First-principles data

AgC3O3N2H3S in P21/c / a fit to the RPA's screening (on r2SCAN's bands) / range-separation parameter μ: 1.36 Å⁻¹